Computed values

Formula & Space group & Case & Theory & Remark & Result \\
\hline
Pd3AuBi2Sb6 & R-3 & - & PET-OMat-S (machine-learned potential) & without LO-TO splitting & highest-frequency Γ mode without LO–TO splitting 166 1/cm \\
SrPb2F6 & Immm & (001) surface, 18.6 Å film & HLE16 & - & calculated band gap 5.90 eV \\
SnTe$_8$Ti$_4$ & R$\bar{3}$m, No. 166 & - & r2SCAN+D3(BJ) & - & calculated energy gap between occupied and unoccupied states 0.000 eV \\
RhBiSe & P213 & (001) surface, 9.4 Å film & PBEsol & - & surface energy σ 0.90 J/m² \\